Simulation summary

Crystal & Space group & Case & Functional & Result \\
\hline
bixbyite In2O3 & Ia-3 & interstitial Li, charge +1 & r²SCAN & d_Li–O (2 nearest O) 1.82 angstrom; harmonic lithium–oxygen stretch constant for the 2 closest oxygen atoms 4.6 eV/Å²; distance from Li to each of its 3rd to 4th closest O neighbors 2.06 angstrom; Li–O stretching force constant for the 3rd to 4th nearest O atoms 0.4 eV/Å²; nearest-neighbor Li–In distance 2.54 angstrom; bond-stretching force constant k between Li and its nearest In neighbor 3.4 eV/Å² \\
ZnInGaO$_4$ & R3m & Li$_\text{i}$, ordered structure, +1 charge state & HSE & d_Li–O (3 nearest O) 1.96 angstrom; harmonic lithium–oxygen stretch constant for the 3 closest oxygen atoms 1.3 eV/Å²; d_Li–Zn (3 nearest Zn) 2.41 angstrom; harmonic lithium–zinc stretch constant for the 3 closest zinc atoms 2.8 eV/Å²; Li–O distance (4th to 6th nearest O atoms) 2.58 angstrom; Li–O stretching force constant for the 4th to 6th nearest O atoms -1.1 eV/Å² \\
monoclinic HfO2 & P21/c & interstitial Li, charge +1 & r²SCAN & nearest-neighbor Li–O distance 1.81 angstrom; bond-stretching force constant k between Li and its nearest O neighbor 4.6 eV/Å²; distance between Li and its 2nd closest neighboring O atom 1.87 angstrom; k$_{stretch}$(Li–O) for the 2nd closest O atom to Li 3.1 eV/Å²; interatomic distance r(Li–O) to the 3rd closest O atom 2.06 angstrom; Li–O stretching force constant for the 3rd nearest O atom 0.2 eV/Å² \\
wurtzite ZnO & P6$_3$mc & Li$_\text{Zn}$, in the q = -1 charge state & GGA-PBEsol & d_Li–O (4 nearest O) 1.97 angstrom; harmonic lithium–oxygen stretch constant for the 4 closest oxygen atoms 1.5 eV/Å² \\